formula	symmetry	system	method	remark	core-level Se 3d binding-energy shift (relative to Se on Si's site at charge 0) [eV]	final-state (screening) part of the Se 3d shift (relative to Se on Si's site at charge 0) [eV]
diamond cubic Si	Fd-3m	Se on Si's site next to interstitial O, charge 0, atom: Se with 4 Si at 2.43 to 2.62 Å and 1 O at 2.91 Å, part of the defect	r2SCAN ΔSCF	such values missed their lab check, which had only other elements; one k-point can split like atoms by about 0.3 eV; less sure, as charge may have moved towards the hole	-0.06	0.05